First-principles data

| compound | system | method | remark | E_final (ref. neutral site + isolated H atom) [eV] |
|---|---|---|---|---|
| V_O near the orthorhombic HfO2(100)/amorphous SiO2 interface | 5.0 Å into the amorphous SiO2 from interface 1, total charge 0, reaction: Si-Si + a free H atom → Si• + H-Si, or a bridge of H | HISS | one path at one site in one model; an end point may not be fully relaxed; may include a change elsewhere in the stack; the path dips below its end; not checked against measurements | -1.24 |